We ran SOGGA on C1 Ge11 Si2 (R3m) (remark: doubtful: it includes the strain energy of another functional's geometry) and found that its heat of formation is 0.20 eV per atom.

We ran r2SCAN+rVV10 on Cr2 V5 Zr1 (I4/mmm) and found that its heat of formation is 0.25 eV per atom.

We ran r2SCAN on ordered CdSn$_{0.5}$Ge$_{0.5}$P$_{2}$ (Aem2) (remark: doubtful: it includes the strain energy of another functional's geometry) and found that its heat of formation is -0.14 eV per atom.

We ran mBEEF on Ge3 Si5 Sn6 (R3m) (remark: doubtful: it includes the strain energy of another functional's geometry) and found that its heat of formation is 0.16 eV per atom.

We ran OFR2 on B2 Ir2 Pb1 (I4/mmm) and found that its heat of formation is 0.02 eV per atom.

When Ag2 Pb1 Pd3 (Cmmm) is calculated with optB88-vdW, the heat of formation is -0.13 eV per atom.

We ran PBEsol on Cu2PbTe3 (Imm2) and found that its heat of formation is -0.04 eV per atom.

We ran PBEsol on Rb$_{3}$ScF$_{6}$ (rubidium hexafluoroscandate) (Fm$\bar{3}$m) and found that its heat of formation is -3.26 eV per atom.

We ran HSE06 on Hf1 Ni8 (I4/mmm) (remark: doubtful: it includes the strain energy of another functional's geometry) and found that its heat of formation is -0.19 eV per atom.

We ran WC on PbHgSe2 (P4/mmm) (remark: doubtful: it includes the strain energy of another functional's geometry) and found that its heat of formation is -0.06 eV per atom.

When Ir2NiCuAl4 (Amm2) is calculated with r2SCAN, the heat of formation is -0.75 eV per atom.

When ordered ZrSb$_{0.5}$P$_{0.5}$ (P6$_{3}$/mmc) is calculated with PBEsol, the heat of formation is -1.24 eV per atom.